Simulation summary

HSE06 ΔSCF on r²SCAN+rVV10 geometries run on (-111)-oriented monoclinic HfO2 after surface hydroxylation (2.3 × 10¹⁴ terminal and 2.3 × 10¹⁴ bridging OH groups/cm²), C atom (bonded to H, 2 C and Ru; one of 4 alike) of intact adsorbed tricarbonyl(1,3-cyclohexadiene)ruthenium, 0.76 nm⁻² coverage (remark: not checked against measurements) finished: core-level C 1s binding-energy shift (relative to C bonded to H, 2 C and Ru in gaseous Ru(chd)(CO)3, 1.43, 1.51 and 2.22 Å from its heavy neighbours) = -0.19 eV
LAK ΔSCF on r²SCAN geometries run on In-Ga-O in the amorphous phase (In:Ga at. ratio 3:1), nearest metal to an H on metal at interstitial H (charge -1) (remark: not checked against measurements; a learned potential made the glass; some sites aren't minima in HSE06; some sites include a lasting rearrangement of the glass; most sites probably have a lower form) finished: scatter (1σ) of the core-level In 3d binding-energy shift (over 13 sites where that is In) = 0.24 eV
r²SCAN+rVV10 run on polar o-HfO2 co-doped on the cation sublattice with La (12.5%) and Nb (12.5%), fully relaxed, single Hf24La4Nb4O64 SQS finished: effective coordination number of O = 3.1, mean bond length of O = 2.127 Å
r²SCAN+rVV10 run on atomic Cl adsorbed on bare bixbyite Y2O3(111), coverage 0.52 per nm² (remark: not checked against measurements; the gap nearly closes, so it's sensitive to the cell and method) finished: adsorption energy (negative if bound) = -2.84 eV, adsorption energy (against half a free Cl2 molecule) = -1.53 eV
RPBE on rescaled r²SCAN geometries run on NbAs [I41md], free-standing 0.59 nm thick (001) film, 4 atomic layers, unlike faces with the top one Nb-terminated, with 8.3 Cl atoms/nm² adsorbed in an ordered layer on the top face, 300 K, current along the more conductive in-plane <100> axis (remark: not checked against measurements) finished: ballistic conductance per width (Fermi level shifted by -0.2 eV) = 5.91 G₀/nm, ballistic conductance per width (Fermi level shifted by -0.1 eV) = 5.94 G₀/nm, ballistic conductance per width (Fermi level shifted by +0.1 eV) = 5.14 G₀/nm, ballistic conductance per width (Fermi level shifted by +0.2 eV) = 3.51 G₀/nm
DD-PBE0 run on H interstitial in amorphous In-Ga-O (In:Ga = 1:1), simulation cell of 180 atoms, sample ID 6 (remark: a learned potential made the glass; not checked against measurements) finished: transition level below conduction band (+1/-1, between each charge's most stable site, counting only the hydride at -1) = -0.60 eV, transition level below conduction band (+1/-1, between each charge's most stable site) = -0.32 eV
scalar-relativistic LDA run on single gas-phase pair of neutral Lu and W atoms, lowest state found, referenced to the free atoms (remark: not checked against measurements; lacks spin-orbit coupling, which matters here) finished: interaction energy (1.1 Å apart) = 149.8 eV, interaction energy (1.2 Å apart) = 90.22 eV, interaction energy (1.3 Å apart) = 54.25 eV, interaction energy (1.4 Å apart) = 31.78 eV, interaction energy (1.5 Å apart) = 17.82 eV, interaction energy (1.6 Å apart) = 9.352 eV
r²SCAN-D4//ωB97X-D3(BJ) run on O⁻ production by DEA to gas-phase POF3 with PF3 as the neutral fragment (remark: not checked against measurements) finished: thermochemical threshold energy at 0 K = 4.19 eV
ωB97M-V/SMD//B3LYP-D4 run on the aqueous cleavage of the Si-N bond of Si(NH2)-NH at a corner of the cage Si4(NH)6, whose other corners bear H (a cluster model of silicon nitride) by water, 3 further explicit waters, in pure water, an alternative to the lowest path found, direct path with no adduct (remark: this method missed its lab check; ωB97M-V's Si-N barriers are far below those from measured etch rates) finished: Gibbs energy barrier at 25 °C (largest rise from the reactants or any minimum reached first) = 85.4 kJ/mol
ωB97X-D3(BJ) run on gaseous BClBr2⁻, doublet, anion of: dibromochloroborane finished: harmonic wavenumber (mode 1 of 6 in ascending order) = 142 cm-1, harmonic wavenumber (mode 2 of 6 in ascending order) = 170 cm-1, harmonic wavenumber (mode 3 of 6 in ascending order) = 248 cm-1, harmonic wavenumber (mode 4 of 6 in ascending order) = 442 cm-1, harmonic wavenumber (mode 5 of 6 in ascending order) = 621 cm-1, harmonic wavenumber (mode 6 of 6 in ascending order) = 711 cm-1
LC-ωPBE-D3(BJ)/SMD//B3LYP-D4 run on Si–Si bond rupture on H₂O attack in aqueous medium (silicon represented by the cluster Si(SiH3)2(OH)–SiH3), 1 further explicit water, in pure water, direct path with no adduct (remark: this method missed its lab check; the change with temperature is unreliable) finished: log10 of the Eyring rate per bond in s⁻¹ (80 °C, in pure water) = -9.6, log10 of the Eyring rate per bond in s⁻¹ (160 °C, in pure water) = -6.7
LAK run on LuCd2 [P6/mmm, hexagonal], structure optimized with r2SCAN (remark: the lattice has imaginary phonons at 295 K in one or more functionals) finished: ballistic conductance per area (across the (0001) plane) = 0.820 ×10¹⁵ S/m², ballistic conductance per area (across the (10-10) plane) = 0.587 ×10¹⁵ S/m², ballistic conductance per area (across the (11-20) plane) = 0.604 ×10¹⁵ S/m², ballistic conductance per area (across the (10-11) plane) = 0.791 ×10¹⁵ S/m²